| Compound | Space group | System | Functional | Remark | Result |
|---|---|---|---|---|---|
| O vacancy near the interface of HfO2/SiO2 on Si(001) (model 2) | - | d = 3.1 Å on the amorphous HfO<sub>2</sub> side of interface 3 (second SiO<sub>2</sub>/HfO<sub>2</sub> interface), coordinated by 3 Hf | HSE06 | one site in one model; a nearby site is lower; a lower state of another sort isn't counted; includes a wider rearrangement of the stack; not converged with the cell's size; a lower structure may be missing; this method missed its lab check; includes rebonding | ΔQ (+2/+1) 38.6 amu^½ Å |
| gas-phase ion-pair formation e⁻ + YCp2(SiH3) → YCp2⁺ + SiH3⁻ + e⁻ | - | - | ωB97M-V//ωB97X-D3(BJ) | not checked against measurements | thermodynamic energy threshold E<sub>thr</sub> at 0 K 6.15 eV |
| amorphous In-Ga oxide (In:Ga = 1:1) | - | O atom (bonded to 3 In and 1 Ga; 3.93 Å from the defect) at an O vacancy holding one H (charge -1; as H on metal; the missing O was bonded to 2 In and 1 Ga; nearest metals Ga at 1.5 Å, In at 1.8 Å, In at 2.3 Å, Ga at 3.0 Å and Ga at 3.3 Å) | LAK on r2SCAN geometries | such values missed their lab check; a learned potential made the glass; it may ionize in a larger cell; metals trap two of the electrons, and in HSE06 such forms are almost never as stable as charge +1 | C_Q(¹⁷O) 2.95 MHz |
| β-Ga2O3 | C2/m | Be on Ga's site next to Ti on Ga's site, charge 0, on the Ga site with 4 O at 1.84 to 1.87 Å and the Ga site with 6 O at 1.94 to 2.08 Å, atom: O with 1 Ti at 1.81 Å, 1 Be at 1.87 Å and 1 Ga at 2.03 Å, 1.8 Å from the defect | r2SCAN ΔSCF | such values missed their lab check | O 1s BE shift referenced to the same crystallographic site in the pristine host -0.13 eV; O 1s BE shift referenced to the mean over O sites in the pristine host -0.36 eV; initial-state contribution to the O 1s core-level shift relative to the same site in the perfect crystal 0.24 eV; core-hole screening component of the oxygen 1s XPS chemical shift vs. the same crystallographic site in the defect-free crystal -0.37 eV |
| a free-standing (101) film of 6 cation layers cut from tetragonal (P42/nmc) ZrO2 | - | indexed on a 3.6 × 3.6 × 5.2 Å cell, bare, doped with 1 Ta for Zr and 1 N for O per 45 Å² cell, dopants in the middle layers | LDA on r2SCAN+rVV10 geometries | not checked against measurements | solution energy, taking up monoclinic TaON and giving off monoclinic ZrO<sub>2</sub> 0.760 eV per Ta; absolute value of the change in the vacuum potential jump on dopant incorporation 0.08 eV |
| SiC | F-43m | B on Si's site at the C core of the 30° Shockley partial, Burgers vector 1/6⟨112⟩, line along ⟨110⟩, glide plane (111), core structure: glide set, with its core atoms paired along the line, one defect per 12.3 Å of line | r²SCAN | not checked against measurements | charge transition level ε(+1/0) in the bulk, relative to the VBM 0.01 eV; charge transition level ε(0/-1) in the bulk, relative to the VBM 0.13 eV |
| zinc-blende gallium monoarsenide | F-43m | Ga–N defect pair (Ga<sub>As</sub>–N<sub>As</sub>), charge 0, spin 1, about Cs symmetry, nucleus: As with 4 Ga at 2.45 to 2.47 Å, 4.02 Å from the atom with the most spin, mean of 2 alike, the higher in isotropic coupling's size of 2 such | r2SCAN on HSE06 geometries | the ground state is unsure; the isotropic part lacks core polarization; in a test radical the isotropic part was over 25% off the all-electron value | A<sub>iso</sub>(⁷⁵As) 27.3 MHz; axial hyperfine interaction parameter b for ⁷⁵As (where A∥ = a + 2b) 9.26 MHz |
| amorphous indium gallium oxide with an atomic In:Ga ratio of 1:2 | - | O atom (bonded to 3 Ga at 1.85 to 1.96 Å) (the higher in coupling of 2 such), defect-free, melt-quenched sample 4 | LAK on r2SCAN geometries | such values missed their lab check; a learned potential made the glass | C_Q(¹⁷O) 5.35 MHz |